Calculated properties

TiRuRhAl (P4mm) / r2SCAN meta-GGA / cell parameter a: 3.051 Å / cell length c: 5.988 Å / volumetric mass density: 8.306 g/cm3 / average nearest-neighbor distance: 2.609 Å
Cu3Au-type TiIr3, at 5 gigapascals / CHGNet 0.3.0 (machine-learned potential) / softest optical mode frequency at q = 0 (negative if unstable): 71.29 cm^-1
BaSeWO6 (P3) / RS-DDH / calculated band-gap energy: 5.6 eV
Y6BiO12 (R-3), -2.4% uniaxial strain along [0001] / MACE-MPA-0 (machine-learned potential) / strain energy: 5.010 meV per atom / σ (uniaxial, tension positive): -4.674 GPa
In3AlSb2Te6 (C2/m) / SevenNet-0 (machine-learned potential) / vt (polycrystal): 1.560 km s⁻¹ / ΘD (elastic): 162.6 K
Co3Si (P63/mmc), +1.2% uniaxial strain along [0001] / HISS / softest optical mode frequency at q = 0 (negative if unstable): -260.8 cm^-1
Y3AsTe2 (P-3m1), -0.75% biaxial strain parallel to (0001) / HISS+SOC / average volume per atom: 27 A^3/atom
CsZnAs (P-6m2) / r2SCAN meta-GGA / hole effective mass mh* harmonically averaged over directions: 0.182 mₑ